Al4 Ba6 O15 Sc2 (P2/c, monoclinic), O-site F, Wyckoff position 4g (0.32, 0.18, 0.69), chemical potential limit giving the lowest defect formation energy by r2SCAN with HSE06 band edges (remark: further charges may be stable) -> defect formation energy of the +1 charge state for EF at the valence band edge -3.52 eV
In1 O6 Rh1 Sr3 (R-3c, rhombohedral), Rh-site Fe, in the growth environment that most promotes this defect by r2SCAN with HSE06 band edges -> defect formation energy of the +1 charge state for EF at the valence band edge -0.48 eV, defect formation energy of the 0 charge state for EF at the valence band edge 0.39 eV
As1 Ca4 O1 P1 (I4mm, tetragonal), Ca vacancy, 4b position, fractional coordinates 0, 0.5, 0.17, optimal growth conditions for forming the defect by r2SCAN with HSE06 band edges (remark: further charges may be stable) -> defect formation energy of the +4 charge state for EF at the valence band edge 3.09 eV, defect formation energy of the -1 charge state for EF at the valence band edge 2.79 eV, defect formation energy of the -2 charge state for EF at the valence band edge 2.85 eV
cubic dysprosium sesquioxide, Al at an interstitial site, in the growth environment that most promotes this defect by r2SCAN with HSE06 band edges (remark: further charges may be stable) -> defect formation energy of the +3 charge state for EF at the valence band edge -8.74 eV
3R-MoSe2 (R3m), Se on Mo's site, in the growth that favours it most by r2SCAN+rVV10 with HSE06 band edges -> defect formation energy of the +2 charge state for EF at the valence band edge 3.59 eV, defect formation energy of the +1 charge state for EF at the valence band edge 2.82 eV, defect formation energy of the 0 charge state for EF at the valence band edge 2.85 eV, defect formation energy of the -1 charge state for EF at the valence band edge 3.50 eV, defect formation energy of the -2 charge state for EF at the valence band edge 4.67 eV, defect formation energy of the -3 charge state for EF at the valence band edge 6.34 eV
Ga4 Ge1 Sb2 Te1 (I-42m, tetragonal), Ge-site N, in the growth environment that most promotes this defect by r2SCAN+rVV10 with HSE06 band edges -> defect formation energy of the +1 charge state for EF at the valence band edge 2.14 eV, defect formation energy of the 0 charge state for EF at the valence band edge 2.86 eV, defect formation energy of the -3 charge state for EF at the valence band edge 6.17 eV
cadmium oxyorthosilicate (P4/nmm, tetragonal), Cd-site Li, 4d position, fractional coordinates 0, 0, 0, optimal growth conditions for forming this defect by r2SCAN with HSE06 band edges (remark: further charges may be stable) -> defect formation energy of the +1 charge state for EF at the valence band edge 2.24 eV, defect formation energy of the 0 charge state for EF at the valence band edge 1.80 eV, defect formation energy of the -1 charge state for EF at the valence band edge 2.77 eV
Ag1 Cu1 Si1 Te4 Zn1 (I-4, tetragonal), Zn-site Cr, in the growth environment that most promotes this defect by r2SCAN+rVV10 with HSE06 band edges (remark: further charges may be stable) -> defect formation energy of the +1 charge state for EF at the valence band edge 1.42 eV, defect formation energy of the 0 charge state for EF at the valence band edge 1.14 eV, defect formation energy of the -1 charge state for EF at the valence band edge 1.84 eV, defect formation energy of the -2 charge state for EF at the valence band edge 3.75 eV
Ca3 N3 V1 (Cmcm, orthorhombic), N-site C, Wyckoff position 8g (0.19, 0.62, 0.25), chemical potential limit giving the lowest defect formation energy by r2SCAN with HSE06 band edges -> defect formation energy of the 0 charge state for EF at the valence band edge 1.34 eV, defect formation energy of the -1 charge state for EF at the valence band edge 2.14 eV
chalcopyrite Ga0.5Al0.5As (I-42d, tetragonal), As-site O, in the growth environment that most promotes this defect by r2SCAN with HSE06 band edges -> defect formation energy of the +1 charge state for EF at the valence band edge 1.89 eV, defect formation energy of the 0 charge state for EF at the valence band edge 3.16 eV, defect formation energy of the -1 charge state for EF at the valence band edge 4.10 eV, defect formation energy of the -2 charge state for EF at the valence band edge 6.08 eV, defect formation energy of the -3 charge state for EF at the valence band edge 8.35 eV
silicon(IV) selenide (I-42d, tetragonal), interstitial Si, in the growth environment that most promotes this defect by r2SCAN+rVV10 with HSE06 band edges -> defect formation energy of the +4 charge state for EF at the valence band edge 0.26 eV, defect formation energy of the +3 charge state for EF at the valence band edge 0.29 eV, defect formation energy of the +2 charge state for EF at the valence band edge 0.21 eV, defect formation energy of the +1 charge state for EF at the valence band edge 1.76 eV, defect formation energy of the 0 charge state for EF at the valence band edge 2.98 eV, defect formation energy of the -1 charge state for EF at the valence band edge 4.74 eV
zircon-type YAsO4 (I41/amd), interstitial As, in the growth that favours it most by r2SCAN with HSE06 band edges -> defect formation energy of the +2 charge state for EF at the valence band edge -1.40 eV, defect formation energy of the +1 charge state for EF at the valence band edge 1.30 eV, defect formation energy of the 0 charge state for EF at the valence band edge 5.09 eV, defect formation energy of the -1 charge state for EF at the valence band edge 9.82 eV, defect formation energy of the -2 charge state for EF at the valence band edge 15.10 eV, defect formation energy of the -3 charge state for EF at the valence band edge 20.17 eV
tungsten sulfide selenide (P-6m2, hexagonal), W-site Nb, 1a (0, 0, 0), allowed μi giving the lowest defect ΔHf by r2SCAN+rVV10 with HSE06 band edges (remark: further charges may be stable) -> defect formation energy of the 0 charge state for EF at the valence band edge 0.16 eV, defect formation energy of the -1 charge state for EF at the valence band edge 0.25 eV
B1 Bi1 S4 Sn1 (P21, monoclinic), Bi-on-Sn antisite, in the growth environment that most promotes this defect by r2SCAN+rVV10 with HSE06 band edges (remark: further charges may be stable) -> defect formation energy of the +1 charge state for EF at the valence band edge -0.69 eV, defect formation energy of the 0 charge state for EF at the valence band edge 0.95 eV, defect formation energy of the -1 charge state for EF at the valence band edge 2.39 eV
Ag2 Ga2 Se3 Te1 (C2, monoclinic), Se-on-Te antisite, in the growth environment that most promotes this defect by r2SCAN+rVV10 with HSE06 band edges -> defect formation energy of the 0 charge state for EF at the valence band edge -0.04 eV
Ag1 Cu1 In2 S4 (I-42m, tetragonal), S vacancy, in the growth environment that most promotes this defect by r2SCAN with HSE06 band edges (remark: further charges may be stable) -> defect formation energy of the +2 charge state for EF at the valence band edge 1.17 eV, defect formation energy of the 0 charge state for EF at the valence band edge 1.39 eV, defect formation energy of the -1 charge state for EF at the valence band edge 2.83 eV
Sc4SeS5 (C2/m), Sc vacancy, site 4i at 0.49 0 0.73, in the growth that favours it most by r2SCAN with HSE06 band edges (remark: further charges may be stable) -> defect formation energy of the +1 charge state for EF at the valence band edge 1.07 eV, defect formation energy of the -1 charge state for EF at the valence band edge 2.50 eV, defect formation energy of the -2 charge state for EF at the valence band edge 3.12 eV, defect formation energy of the -3 charge state for EF at the valence band edge 3.93 eV
chalcopyrite copper aluminium disulphide, Cu vacancy, in the growth environment that most promotes this defect by r2SCAN with HSE06 band edges -> defect formation energy of the 0 charge state for EF at the valence band edge 0.73 eV, defect formation energy of the -1 charge state for EF at the valence band edge 0.94 eV
Mg1 P1 S2 Se1 (C2/m, monoclinic), S-site N, in the growth environment that most promotes this defect by r2SCAN+rVV10 with HSE06 band edges (remark: further charges may be stable) -> defect formation energy of the +1 charge state for EF at the valence band edge 1.81 eV, defect formation energy of the 0 charge state for EF at the valence band edge 2.58 eV, defect formation energy of the -1 charge state for EF at the valence band edge 3.31 eV
ZnSnAsP (I212121), As on P's site, in the growth that favours it most by r2SCAN with HSE06 band edges -> defect formation energy of the 0 charge state for EF at the valence band edge 0.03 eV
Ba2 Ca1 O6 Pd3 (Fmmm, orthorhombic), H at an interstitial site, in the growth environment that most promotes this defect by r2SCAN with HSE06 band edges (remark: further charges may be stable) -> defect formation energy of the +1 charge state for EF at the valence band edge -0.21 eV, defect formation energy of the 0 charge state for EF at the valence band edge 1.57 eV, defect formation energy of the -1 charge state for EF at the valence band edge 4.04 eV
Cs1 Se3 Tb1 Zn1 (Cmcm, orthorhombic), Cs-on-Tb antisite, in the growth environment that most promotes this defect by r2SCAN+rVV10 with HSE06 band edges (remark: further charges may be stable) -> defect formation energy of the 0 charge state for EF at the valence band edge 2.90 eV, defect formation energy of the -1 charge state for EF at the valence band edge 3.62 eV, defect formation energy of the -2 charge state for EF at the valence band edge 4.83 eV
Ba3CdTa2O9 (P-3m1), Ta on Cd's site, in the growth that favours it most by r2SCAN with HSE06 band edges (remark: further charges may be stable) -> defect formation energy of the +3 charge state for EF at the valence band edge -9.73 eV, defect formation energy of the +2 charge state for EF at the valence band edge -5.34 eV, defect formation energy of the +1 charge state for EF at the valence band edge -0.61 eV, defect formation energy of the 0 charge state for EF at the valence band edge 3.86 eV
Ga2 S4 Te1 (I4/m, tetragonal), S-site Br, in the growth environment that most promotes this defect by r2SCAN+rVV10 with HSE06 band edges (remark: further charges may be stable) -> defect formation energy of the +1 charge state for EF at the valence band edge 0.45 eV, defect formation energy of the 0 charge state for EF at the valence band edge 1.99 eV, defect formation energy of the -1 charge state for EF at the valence band edge 3.54 eV